Calculated properties

MgF₂(110) surface, ligand transfer F* + Si(CH3)3(NMe2) → NMe2* + SiF(CH3)3, which hands NMe2 to a top Mg atom (originally bonded to 5 F), in-plane supercell area: 1.58 nm2
functional: r²SCAN+rVV10
bond length of the newly formed N–Mg bond in the product state: 2.14 Å

wurtzite GaN, arsenic-phosphorus pair (As(N)–P(N)), charge 0, C1 symmetry, local vibrational mode: the 2nd highest of 3, in a phonon gap
functional: PBEsol at r²SCAN's lattice
remark: its lab check passed, but had no case like this
ω_harm: 466 1/cm

a single Co adatom at a close-packed step of Nb(110)
functional: transition-state theory on PBEsol
remark: the same calculation in r2SCAN+rVV10 missed its lab check on barriers; functionals disagree on its spin; the prefactor is assumed, and may be tenfold off
per-path rate constant for interlayer exchange down the step at 25 °C: 1.3e+07 s⁻¹
per-path rate constant for interlayer exchange down the step at 100 °C: 1.4e+08 s⁻¹
per-path rate constant for interlayer exchange down the step at 250 °C: 2.2e+09 s⁻¹
per-path rate constant for interlayer exchange down the step at 400 °C: 1e+10 s⁻¹

pre-reaction complex of the gas-phase ligand exchange SnHCl + AlH₃ → SnH₂ + AlH₂Cl, S = 0
functional: ωB97M-V//ωB97X-D3(BJ)
remark: not checked against measurements
298 K enthalpy referenced to the isolated reactants: -126.6 kJ/mol

Mo in Im3̄m, randomly distributed S_Mo substitutional defects, concentration of 12.0 per 100 host sites
functional: GGA-PBEsol
typical S–S NN distance: 3.13 Å
typical interatomic distance from sulfur to the closest molybdenum atom: 2.41 Å
typical Mo–Mo NN distance: 2.64 Å

monoclinic HfO₂, carbon-lutetium pair (C(O)–Lu(Hf)), charge 0, spin 1/2, on the O site with 3 Hf at a mean 2.08 Å, about C1 symmetry, nucleus: Hf with 7 O at 2.04 to 2.24 Å, 3.14 Å from the atom with the most spin
functional: r²SCAN on HSE06 geometries
site spin magnetisation (Voronoi-cell integration): 0.011 electrons

rutile SnO2 in P42/mnm, Co on Sn's site, charge +1, spin 1, about C2v symmetry, nucleus: Co with 6 O at 1.81 to 1.99 Å, part of the defect and with the most spin
functional: DD-PBE0 on HSE06 geometries
remark: transition-metal guests' couplings missed their lab check; the ground state is unsure; the orbital term is left out, and may be large
one-third of the trace of the ⁵⁹Co hyperfine tensor: -73.2 MHz
anisotropic ⁵⁹Co hyperfine parameter b (A∥ = a + 2b): -64.3 MHz

clean (100) facet of the cubic polymorph of TaN (distorted structure), surface Ta atom (bonded to 5 N, and to N of the adsorbate; 0.5 Å below the adsorbate-free surface's top heavy atom; one of 3 alike) beside intact adsorbed Hf(NEtMe)4, surface coverage 0.65 nm⁻²
functional: r²SCAN ΔSCF on r²SCAN+rVV10 geometries
remark: its lab check passed, but had no case like this; the thin slab distorts; the surface is metastable, as it has a lower form; the slab is probably too thin, so it may be 0.4 eV off
Ta 4f7/2 CLS relative to the substrate component: -0.05 eV
initial-state term of ΔEB(Ta 4f7/2) relative to the substrate line: -0.14 eV
final-state (screening) contribution to the Ta 4f7/2 binding energy shift from the substrate line: 0.09 eV

NH₂/H-terminated AlN(101̄0) (one NH₂ on each top-layer Al, one H on each top-layer N), W atom (bonded to 6 F, and to N of the surface) of intact adsorbed WF6, surface coverage 1.08 nm⁻²
functional: r²SCAN ΔSCF on r²SCAN+rVV10 geometries
remark: not checked against measurements; at best metastable, as a reacted form is lower; a bond of the surface opens; less sure, as electrons probably drifted into a level that the hole pulls down; less sure for a transition metal in a compound
W 4f7/2 XPS peak shift in binding energy, referenced to W with 6 bonded F neighbours in WF₆ vapour: -5.36 eV
final-state component ΔE_final of the W 4f7/2 shift from W bonded to 6 F in WF₆ gas: -1.96 eV

bare monoclinic-phase ZrO₂ (1̄11) substrate, C atom (in C12H29N3Ta; bonded to 3 H and C; C-C 1.52 Å; one of 6 alike) of reacted Ta(NtBu)(NEt2)3 (split into C12H29N3Ta (on O and Zr) and C4H10N (on Zr)), surface coverage 0.56 nm⁻²
functional: PBEsol ΔSCF on r²SCAN+rVV10 geometries
remark: not checked against measurements; other products may be lower
core-level C 1s binding-energy shift (relative to C bonded to 3 H and C in gaseous Ta(NtBu)(NEt2)3, a mean over 9 such atoms): 0.42 eV

solution-phase oxidation of the Si-Si linkage of Si(OH)₃-Si(GeH₃)₃ (a molecular cluster representing SiGe) by CH3C(O)OOH in water, multistep oxidation in 1 M etchant with 3 extra explicit solvent waters
functional: LC-ωPBE-D3(BJ)/SMD//B3LYP-D4
remark: this method missed its lab check; in ωB97M-V/SMD it lies below a neighboring minimum, so is no barrier from that side
G(TS2) − G(separated reactants) for H transfer at 25 °C: 56.0 kJ/mol

Mo₃Si(110) slab with one H atom substituted at the Mo site 1.5 Å below its Si-terminated surface, H at the side of the vacancy, vacancy formation included
functional: RPBE on rescaled rev-vdW-DF2 geometries
remark: the same calculation in rev-vdW-DF2 missed its lab check on pure metals
ΔE_sub for H replacing Mo, gas-phase ½ H₂ and solid Mo references: 1.97 eV
segregation energy E_seg with respect to the same type of site at a depth of 4.1 Å (negative if this site is favoured): -0.16 eV

exchange reaction SiH₂I₂(g) + BBr₃(g) → SiHBrI₂(g) + BHBr₂(g)
functional: transition-state theory with Eckart tunneling on CCSD(T)//ωB97X-D3(BJ)
remark: not checked against measurements; its basis overbinds saddles with such heavy atoms, so the barrier is probably too low
log10 of the high-pressure-limit rate constant (cm³ molecule⁻¹ s⁻¹) at 100 °C: -26.6
log10 of the high-pressure-limit rate constant (cm³ molecule⁻¹ s⁻¹) at 200 °C: -24.3
log10 of the high-pressure-limit rate constant (cm³ molecule⁻¹ s⁻¹) at 300 °C: -22.8
log10 of the high-pressure-limit rate constant (cm³ molecule⁻¹ s⁻¹) at 400 °C: -21.7

α-quartz SiO2 in P3221, interstitial B, net spin 0 μB at charge +1 and 1 μB at charge 0, in a metastable form at charge +1
functional: r²SCAN
remark: one charge is never the lowest (negative U); such values missed their lab check
relaxation energy in charge state +1, from the equilibrium geometry of charge state 0: 1.50 eV
electron–phonon coupling strength (Huang–Rhys factor) in charge state +1, from the geometry of charge state 0: 53
effective phonon energy ħΩ in charge state +1, along the +1/0 configuration coordinate: 23 meV
relaxation energy in charge state 0, from the equilibrium geometry of charge state +1: 1.69 eV
electron–phonon coupling strength (Huang–Rhys factor) in charge state 0, from the geometry of charge state +1: 54
effective phonon energy ħΩ in charge state 0, along the +1/0 configuration coordinate: 27 meV

NiSi in Pnma, additional atom of ruthenium, on a Ni site, having kicked out the Ni atom
functional: r²SCAN
q_Bader(Ru): -1.18 e
local magnetic moment on Ru: 0 Bohr magnetons
relaxation volume ΔV_rel: 18.1 Å³
shortest Ru-Si interatomic distance: 2.31 Å
shortest Ru-Ni interatomic distance: 2.66 Å

non-crystalline Ga-Zn oxide of metal composition Ga:Zn = 1:5, Ga atom (bonded to 4 O and 1 H; to 4 O without the defect; 1.78 Å from the defect) at interstitial H (charge -1; as H on metal; nearest metals Zn at 1.7 Å, Ga at 1.8 Å, Zn at 2.2 Å, Zn at 3.0 Å and Zn at 3.1 Å)
functional: HSE06 on r²SCAN geometries
remark: such values missed their lab check; a learned potential made the glass; usually not the lowest form at this charge; the sign means little, as η is near 1
quadrupole interaction constant C_Q of the ⁷¹Ga nucleus: 6.8 MHz

diamond (C), beryllium-oxygen pair (Be(C)–O(C)), charge +1, spin 1/2, about Cs symmetry, nucleus: C with 3 C at 1.50 to 1.51 Å and 1 Be at 1.75 Å, with the most spin
functional: PBEsol on HSE06 geometries
¹³C isotropic hyperfine parameter a_iso: 40.0 MHz
axial component b of the carbon-13 hyperfine tensor (A∥ = a + 2b): 27.4 MHz
site spin magnetisation (Voronoi-cell integration): 0.223 electrons

AlP (F-43m) with O on 6.25% of the P sites (1.5×10²¹ cm⁻³), periodic array of neutral dopants, at the undoped r2SCAN lattice, site symmetry 3m, no spin-orbit coupling
functional: HSE06 on r²SCAN geometries
remark: not checked against measurements
dopant-induced VB edge shift (host-core reference): -0.050 eV
spectral weight retained by the valence band edge: 83 %
VBM weight on O: 0.9 %
difference in valence band edge energy between spin channels (minority minus majority): 0.021 eV
ΔEC on doping (host-core aligned): 0.056 eV
unfolded spectral weight of the conduction band minimum: 84 %

gaseous Rh((CH3)3CNH)Cl2
functional: r²SCAN-D4//ωB97X-D3(BJ)
remark: a ground state's spin is unsure
ΔE(triplet → singlet): -9.7 kJ/mol

amorphous 1:2:1 indium-gallium-zinc oxide, Zn atom (bonded to 4 O at 1.99 to 2.14 Å), pristine structure from quench run 5
functional: r²SCAN with semicore states
remark: such values missed their lab check; a learned potential made the glass
nuclear quadrupole coupling constant C_Q of ⁶⁷Zn: -24.1 MHz

Ru in P63/mmc, solute Co on the (0001) surface, unreconstructed, with the A step (close-packed, with a square microfacet), on the vicinal (01-19) surface with terraces 10.5 Å wide on average, between A and B steps in turn, one Co per 8.1 Å of step, with Co as an adatom on the terrace, in an fcc hollow
functional: GGA-PBEsol
remark: not checked against measurements; on a coarse k-mesh
energy above the most favorable adatom position on the terrace: 0.26 eV

theta-Al₂O₃, magnesium-hydrogen pair (Mg(Al)–Hᵢ), charge +1, spin 1/2, on the Al site with 6 O at a mean 1.93 Å, about C1 symmetry, nucleus: Mg with 6 O at 1.94 to 2.17 Å, part of the defect, 2.11 Å from the atom with the most spin
functional: DD-PBE0 on HSE06 geometries
remark: HSE06, which gave the structure, may spread the hole too far; the isotropic part lacks core polarization
²⁵Mg isotropic hyperfine coupling constant: 2.03 MHz
²⁵Mg axial hyperfine parameter b (A∥ = a + 2b): -0.29 MHz

SiH₂I₂* → SiH₂I* + I* on the Si-terminated C54 TiSi₂(111) surface with 5.9 I/nm² preadsorbed, periodic surface cell of 1.36 square nanometres
functional: optB88-vdW//rev-vdW-DF2
remark: the same calculation in rev-vdW-DF2 missed its lab check on clean surfaces' barriers; the surface itself rearranges; the layer has a lower arrangement that the search missed
reverse reaction barrier with respect to separately adsorbed products: 1.34 eV

zinc-blende GaAs in F-43m, Se on As's site next to interstitial H, charge 0, atom: Ga with 1 H at 1.62 Å and 3 As at 2.42 Å, 1.6 Å from the defect
functional: r²SCAN ΔSCF
remark: such values missed their lab check, which had only other elements; one k-point can split like atoms by about 0.3 eV
Ga 2p core-level shift relative to the perfect crystal: -0.45 eV
initial-state term of ΔEB(Ga 2p) (defective minus perfect crystal): -0.43 eV
core-hole screening component of the gallium 2p XPS chemical shift vs. the defect-free crystal: -0.02 eV

a single W adatom on one layer of pseudomorphic Ru on Ta(110)
functional: RPBE
remark: not checked against measurements; a lower site may have been missed; the adatom is metastable, as it's lower once it enters or rearranges the surface; it may sink or react before it hops; the adatom is partly embedded, or the surface buckles under it; the clean slab's structure differs between functionals; the added element's arrangement is assumed
lowest hopping diffusion barrier: 0.504 eV

ordered In₀.₅Al₀.₅P in P4̄m2, tungsten incorporated on the aluminum sublattice
functional: HSE
nearest-neighbour W–P distance, charge state -1: 2.35 Å
off-center displacement of W (charge state -1): 0.02 Å

near-interface Ge vacancy in SiO₂/Si₀.₅Ge₀.₅(001) (Si₀.₅Ge₀.₅ pseudomorphic to Si), 9.0 Å into the Si₀.₅Ge₀.₅ from interface 2, site bonded to 2 Ge + 2 Si, EF at the Si₀.₅Ge₀.₅ VBM, vs. Ge
functional: HSE
remark: one site in one model; a nearby site is lower; a lower state of another sort isn't counted; not checked against measurements
E_f (q = 0): 3.37 eV

Zr(OH)F₂-OZr(OH)₃ cluster model of ZrO₂ at the fourth transition state of its aqueous Zr-O bond cleavage by H₃PO₄, 3 further explicit waters, etchant at 1 mol/L, a path on which the metal first binds the new group; at this point: Zr-O breaks
functional: B3LYP-D4/C-PCM
zirconium–oxygen separation along the bond to the leaving group: 2.963 Å
imaginary frequency (absolute value): 95 1/cm

adlayer of cod molecules on the (100) surface of iridium, 1.86 nm² cell, cod: 1,5-cyclooctadiene
functional: r²SCAN+rVV10//rev-vdW-DF2
remark: not checked against measurements; a forced packing, past saturation; may be too high, as it was run without spin
ΔE_ads per adsorbate (mean, 3.8 nm^-2, negative = exothermic): -1.84 eV
ΔE_ads per adsorbate (mean, 4.3 nm^-2, negative = exothermic): -1.13 eV

In₂O₃ in the amorphous state, reaction In-O + NH3 → In-NH2 + H-O of one molecule with one In-O bond, at one 2.15 Å bond picked for a low product, with the attacked In bonded to 6 O, and the leaving O to 4 In at angles of 95°, 103° and 124° to the bond, with the molecule beside it, before it reacts
functional: r²SCAN+rVV10
remark: a learned potential made the glass
In–O distance (attacked atom to leaving atom): 2.27 Å
In–N distance (attacked atom to the molecule's N): 2.17 Å
interatomic distance between the reacting molecule's N and the migrating H: 1.03 Å
O···H distance (leaving atom to transferred atom): 2.51 Å

amorphous 1:4:1 indium-gallium-zinc oxide, In atom (bonded to 6 O; 3.26 Å from the defect) at interstitial H (charge -1; as H on metal; nearest metals Zn at 1.7 Å, Zn at 1.7 Å, Ga at 2.6 Å, Ga at 3.1 Å and In at 3.3 Å)
functional: HSE06 on r²SCAN geometries
remark: such values missed their lab check, which had only other elements; a learned potential made the glass; usually not the lowest form at this charge
¹¹⁵In NMR quadrupolar coupling parameter C_Q: -142 MHz

bare amorphous InGaZnO₄, band of the rock of CH3 bonded to Al (the lower in wavenumber of 2 such; one mode per cell) at the reacting site after the step AlMe2* → AlMe* + Me* (earlier: AlMe3 monomer dissociates at its bond to Me), slab model with a cell area of 1.2 nm²
functional: r²SCAN+rVV10
remark: such values missed their lab check in r2SCAN+rVV10; one small patch, and a learned potential made the glass; the product may have lower forms
harmonic vibrational wavenumber ν̃: 655 1/cm